{"formula": "Al2 Ba1 S4", "sg": "P4/nbm", "case": "(100) slab, 15.3 Å slab", "xc": "LDA", "remark": "doubtful: it includes the strain energy of another functional's geometry", "surface energy [J m⁻²]": 0.3}
{"formula": "Mg1 Ni2 Sc3", "sg": "P4/mmm", "case": "substitutional calcium impurity at the magnesium site, doped with 25% calcium", "xc": "SCAN+rVV10", "DOS within ~0.4 eV of EF [states/eV per atom]": 0.748}
{"formula": "Au1 Ba1 Sn3", "sg": "I4mm", "case": "(100) slab, 7.5 Å slab", "xc": "LDA", "workfunction [eV]": 3.7}
{"formula": "C5 Ta4 Ti1", "sg": "Immm", "case": "(010) slab, 6.6 Å slab", "xc": "MACE-MPA-0 (machine-learned potential)", "surface energy [J m⁻²]": 2.1}
{"formula": "Mg1 P1 Se3", "case": "substitutional silicon impurity at the phosphorus site in a sheet, doped with 7.14% silicon", "xc": "HSE06", "remark": "doubtful", "workfunction [eV]": 6.6}
{"formula": "Sc3In2Se6", "sg": "C2/m", "xc": "r²SCAN", "DOS within ~0.4 eV of EF [states/eV per atom]": 0.251}
{"formula": "Mo1 Se6 V1 W1", "sg": "Cm", "xc": "vdW-DF-C09", "remark": "doubtful: it includes the strain energy of another functional's geometry", "alloy formation enthalpy from the Cm parent compounds Mo₂VSe₆ and W₂VSe₆ [meV/atom]": -2.128}
{"formula": "Li1 Nb1 Te2", "sg": "P6₃/mmc", "case": "substitutional vanadium impurity at the niobium site, substitution level 1/8", "xc": "SevenNet-l3i5 (machine-learned potential)", "substitution energy E_sub [eV]": 0.6}